We ran PBEsol ΔSCF on r2SCAN geometries on Ti_Sn in rutile SnO2 (charge 0, atom: Sn with 6 O at 2.05 to 2.09 Å, 3.2 Å from the defect) (remark: such values missed their lab check, which had only other elements) and found that its Sn 3d core-level binding energy shift from the defect-free crystal is 0.03 eV.